Crystal, Space group, System, Functional, Remark, Result
zinc-blende GaP, F-43m, "Cd on Ga's site next to O on P's site, charge -2, Cs symmetry, atom: the defect's O, with 2 Ga and 1 Cd as neighbours", DFT-r2SCAN, -, "on-site IFC along the stiffest principal axis (rest of the lattice fixed) 22.5 eV/Å²; self-force constant along the middle principal axis with the rest of the lattice frozen 7.06 eV/Å²; on-site IFC (softest axis, other atoms fixed) 1.48 eV/Å²"
4H-carborundum, "P63mc, hexagonal", "O–Cl defect pair (O_i–Cl_C), 4H polytype, charge +1, Cs symmetry, atom: the defect's O, with 2 Si as neighbours", DFT-r2SCAN, the structure may be metastable in r2SCAN; may depend on the cell's size and k-points, "on-site IFC along the stiffest principal axis (rest of the lattice fixed) 54.4 eV/Å²; self-force constant along the middle principal axis with the rest of the lattice frozen 13.9 eV/Å²; on-site IFC (softest axis, other atoms fixed) 5.75 eV/Å²"
alpha-aluminum(III) oxide, "R-3c, rhombohedral", "N–Mg defect pair (N_O–Mg_Al), charge +1, C1 symmetry, atom: the defect's Mg, with 5 O and 1 N as neighbours", DFT-r2SCAN, -, "on-site IFC along the stiffest principal axis (rest of the lattice fixed) 29.1 eV/Å²; self-force constant along the middle principal axis with the rest of the lattice frozen 14.7 eV/Å²; on-site IFC (softest axis, other atoms fixed) 12.0 eV/Å²"
anatase TiO2, I41/amd, "Al on Ti's site next to N on O's site, charge +4, C1 symmetry, atom: the defect's Al, with 5 O as neighbours", DFT-r2SCAN, the structure may be metastable in r2SCAN, "on-site IFC along the stiffest principal axis (rest of the lattice fixed) 32.2 eV/Å²; self-force constant along the middle principal axis with the rest of the lattice frozen 22.2 eV/Å²; on-site IFC (softest axis, other atoms fixed) 18.7 eV/Å²"
A-type lanthanum sesquioxide, -, "Si–F defect pair (Si_La–F_O), charge +2, at a 6-fold site of O, Cs symmetry, atom: the defect's Si, with 4 O as neighbours", DFT-r2SCAN, -, "on-site IFC along the stiffest principal axis (rest of the lattice fixed) 43.0 eV/Å²; self-force constant along the middle principal axis with the rest of the lattice frozen 42.7 eV/Å²; on-site IFC (softest axis, other atoms fixed) 33.9 eV/Å²"
2H-moly disulfide, "P63/mmc, hexagonal", "N–Cl defect pair (N_S–Cl_S), 2H polytype, at the measured lattice, charge 0, C3v symmetry, atom: the defect's N, with 3 Mo as neighbours", DFT-r2SCAN, -, "on-site IFC along the stiffest principal axis (rest of the lattice fixed) 16.9 eV/Å²; self-force constant along the middle principal axis with the rest of the lattice frozen 16.6 eV/Å²; on-site IFC (softest axis, other atoms fixed) 14.7 eV/Å²"
tungstenite (tungsten(IV) sulfide), "P63/mmc, hexagonal", "vacancy–C defect pair (V_W–C_S), 2H polytype, at the measured lattice, charge -2, C1 symmetry, atom: the defect's C, with 2 S and 2 W as neighbours", DFT-r2SCAN, -, "on-site IFC along the stiffest principal axis (rest of the lattice fixed) 24.7 eV/Å²; self-force constant along the middle principal axis with the rest of the lattice frozen 20.6 eV/Å²; on-site IFC (softest axis, other atoms fixed) 11.5 eV/Å²"
ZrSiO4, I41/amd, "P on Si's site next to a vacancy of Si, charge -3, Cs symmetry, atom: the defect's P, with 4 O as neighbours", DFT-r2SCAN, -, "on-site IFC along the stiffest principal axis (rest of the lattice fixed) 74.3 eV/Å²; self-force constant along the middle principal axis with the rest of the lattice frozen 60.6 eV/Å²; on-site IFC (softest axis, other atoms fixed) 54.9 eV/Å²"
cubic gallium monoarsenide, -, "O–Mg defect pair (O_As–Mg_Ga), charge 0, Cs symmetry, atom: the defect's Mg, with 1 O and 3 As as neighbours", DFT-r2SCAN, -, "on-site IFC along the stiffest principal axis (rest of the lattice fixed) 9.27 eV/Å²; self-force constant along the middle principal axis with the rest of the lattice frozen 5.66 eV/Å²; on-site IFC (softest axis, other atoms fixed) 5.20 eV/Å²"
wurtzite aluminium nitride, "P63mc, hexagonal", "Si–S defect pair (Si_Al–S_N), charge +1, Cs symmetry, atom: the defect's Si, with 3 N and 1 S as neighbours", DFT-r2SCAN, -, "on-site IFC along the stiffest principal axis (rest of the lattice fixed) 31.4 eV/Å²; self-force constant along the middle principal axis with the rest of the lattice frozen 29.6 eV/Å²; on-site IFC (softest axis, other atoms fixed) 17.2 eV/Å²"
cubic scandium sesquioxide, -, "Al substitutional on Sc, charge +1, C1 symmetry, atom: the defect's Al, with 5 O as neighbours", DFT-r2SCAN, -, "on-site IFC along the stiffest principal axis (rest of the lattice fixed) 19.8 eV/Å²; self-force constant along the middle principal axis with the rest of the lattice frozen 15.4 eV/Å²; on-site IFC (softest axis, other atoms fixed) 12.7 eV/Å²"
alpha-germanium, -, "S–S defect pair (S_Ge–S_Ge), at the measured lattice, charge +2, D3d symmetry, atom: one of the defect's two S, with 3 Ge as neighbours", DFT-r2SCAN, -, "on-site IFC along the stiffest principal axis (rest of the lattice fixed) 8.53 eV/Å²; self-force constant along the middle principal axis with the rest of the lattice frozen 8.52 eV/Å²; on-site IFC (softest axis, other atoms fixed) 4.36 eV/Å²"
α-gallium mononitride, -, "F–Be defect pair (F_N–Be_Ga), charge -1, C1 but nearly Cs symmetry, atom: the defect's Be, with 1 F and 3 N as neighbours", DFT-r2SCAN, -, "on-site IFC along the stiffest principal axis (rest of the lattice fixed) 12.9 eV/Å²; self-force constant along the middle principal axis with the rest of the lattice frozen 12.2 eV/Å²; on-site IFC (softest axis, other atoms fixed) 9.52 eV/Å²"
zinc-blende gallium(III) antimonide, -, "H–vacancy defect pair (H_i–V_Ga), charge -2, C3v symmetry, atom: the defect's H, with 1 Sb as neighbours", DFT-r2SCAN, -, "on-site IFC along the stiffest principal axis (rest of the lattice fixed) 13.5 eV/Å²; self-force constant along the middle principal axis with the rest of the lattice frozen 0.54 eV/Å²; on-site IFC (softest axis, other atoms fixed) 0.53 eV/Å²; decrease in harmonic zero-point energy on replacing hydrogen with deuterium 48 meV"
rutile germanium(IV) oxide, "P42/mnm, tetragonal", "N–N defect pair (N_O–N_O), charge -1, C1 symmetry, atom: the defect's N with the shorter distance to its nearest Ge, with 3 Ge as neighbours", DFT-r2SCAN, -, "on-site IFC along the stiffest principal axis (rest of the lattice fixed) 41.0 eV/Å²; self-force constant along the middle principal axis with the rest of the lattice frozen 28.1 eV/Å²; on-site IFC (softest axis, other atoms fixed) 7.70 eV/Å²"
wurtzite beryllium monoxide, -, "F–B defect pair (F_O–B_Be), charge -1, C1 symmetry, atom: the defect's F, with 3 Be as neighbours", DFT-r2SCAN, -, "on-site IFC along the stiffest principal axis (rest of the lattice fixed) 17.6 eV/Å²; self-force constant along the middle principal axis with the rest of the lattice frozen 14.5 eV/Å²; on-site IFC (softest axis, other atoms fixed) 8.07 eV/Å²"